Computed values

We ran HISS on the titanium bismuth antimonide Ti2BiSb3 [Fmm2, no. 42] and found that its calculated bandgap is 0.00 eV.